Simulation summary

compound	case	method	remark	initial-state O 1s core-level binding energy shift relative to the O average in the defect-free film [eV]	O 1s BE shift (initial state only, same atom, defective minus pristine) [eV]
amorphous In-Zn mixed oxide with a molar In-to-Zn ratio of 1:1	O atom (bonded to 1 In and 2 Zn; 2.89 Å from the defect) at an O vacancy holding two H (charge +2; as one H on metal and a hydroxyl; the missing O was bonded to 4 In; nearest metals In at 2.0 Å, In at 2.1 Å, In at 2.4 Å, In at 2.6 Å and In at 3.5 Å)	r2SCAN	not checked against measurements; a learned potential made the glass; without the cell's charged background, about 0.2 eV higher per unit of positive charge; with the core hole its sign may differ	-0.44	0.07